Calculated properties

cubic RuPu [Pm-3m], (110) facet, 9.4 Å thin film by DFT-LDA (remark: doubtful) -> near-Fermi-level density of states (DOS, window half-width ≈ 0.2 eV) 2.812 states/eV per atom, spin polarisation of the electronic states near the Fermi level 74.11 %, largest local magnetic moment (spin contribution) 4.696 Bohr magnetons